Calculated properties

r²SCAN+rVV10 predicts that KSnH3 [R3m] has a density of 2.54 g/cm³, an energy relative to the most stable decomposition products of 99 meV per atom and a cohesive energy (E_coh) of 2.35 eV atom⁻¹.
r²SCAN+rVV10 predicts that SrGaH5 [P4/nmm] has a density of 3.10 g/cm³, an energy relative to the most stable decomposition products of 134 meV per atom and a cohesive energy (E_coh) of 2.58 eV atom⁻¹.